Computed values

Ba2LaRuS5O in I4mm, No. 107 by GGA-PBEsol (remark: not the ground state) -> magnetic moment per atom 0.22 Bohr magnetons per atom